Computed values

| compound | space group | system | method | remark | average electron effective mass [m0] |
|---|---|---|---|---|---|
| Ac4Cu4O4SeS3 | I4mm | - | DFT-r2SCAN | - | 0.36 |
| LiAuHg4In2S8 | Pm | - | DFT-PBEsol | - | 0.20 |
| ScSbSe3 | P21/m | - | vdW-DF-cx | - | 0.73 |
| Bi7SbS12 | Pm | - | PBEsol+D3(BJ) | - | 0.37 |
| CsHg2GaSe4 | I222 | - | DFT (LDA) | - | 0.25 |
| Cs2ScInO4 | P2/m | - | DFT-PBEsol | - | 0.41 |
| MgHgZnTe3 | Cm | - | DFT-r2SCAN | - | 0.11 |
| K4AgAuBr10 | P4mm | - | LAK | doubtful | 0.24 |
| In3AlP2Sb2 | Cmm2 | - | mBJ | - | 0.10 |
| CaAl2Te4 | P4/nbm | - | DFT-PBEsol | doubtful | 0.24 |
| HfZrS2Se2 | Cm | nanosheet, 1 layer | r²SCAN+D3(BJ) | doubtful | 0.45 |
| RbZnP | P-6m2 | - | DFT-r2SCAN | - | 0.18 |